DFT results

| Formula | Space group | System | Functional | Remark | Result |
|---|---|---|---|---|---|
| ScBa2TaO6 | P4/mmm, no. 123 | P4/mmm ordered phase, 33% dissimilar pairs | DFT (PBE) | - | energy relative to the Pmm2 ordering 0.502 meV per atom |
| In3GaSe4 | - | nanosheet | DFT (PBE) | doubtful | conduction band minimum below the vacuum level 4.57 eV |
| SrPbSe2 | R-3m, no. 166 | - | DFT (r2SCAN) | doubtful: it includes the strain energy of another functional's geometry | formation energy -1.50 eV atom⁻¹ |
| CoCuNi | P3m1 | - | EAM (force field) | - | volume 11.3 Å^3/atom |
| ScAlN2 | P4/mmm, no. 123 | under 6 GPa | SevenNet-0 (machine-learned potential) | - | G_VRH 148.3 GPa; E_VRH 376.5 GPa; C11 492.0 GPa; C12 188.1 GPa; C13 157.2 GPa; C33 462.3 GPa |
| In2Al3P2As3 | R3m | at 8 GPa | DFT (r2SCAN) | without LO-TO splitting | top zone-centre optical mode 476 cm^-1 |
| Hf2ZrNbO8 | Amm2, no. 38 | - | LDA (VWN) | doubtful | near-Fermi-level density of states (DOS, window half-width ≈ 0.4 eV) 0.305 states/eV per atom |
| YRu2Si2 | I4/mmm | - | DFT (r2SCAN) | - | volume 16.6 Å^3/atom |
| HfWTi2O8 | Pmm2, no. 25 | (001) biaxial strain, ε_∥ = +1.5%, ε_⊥ = 0 | DFT-LDA | - | calculated energy band gap 0.00 eV |
| Pt2IrNiSi4 | Pm, no. 6 | - | DFT-LDA | doubtful: it includes the strain energy of another functional's geometry | formation energy -0.73 eV atom⁻¹ |
| PtIrAgCu | P3m1, no. 156 | - | DFT (PBE) | - | direction-averaged ρλ 8.152 10⁻¹⁶ Ω m²; in-plane ρλ product 6.901 10⁻¹⁶ Ω m²; ρ_0 × λ (∥ c) 12.79 10⁻¹⁶ Ω m² |
| HfZrSn2Se8 | C2 | -2% biaxial strain in the (010) plane | PET-MAD-S 1.6+D3(BJ) (machine-learned potential) | - | elastic strain energy 0.870 meV per atom; average in-plane stress (tensile positive) -0.228 GPa |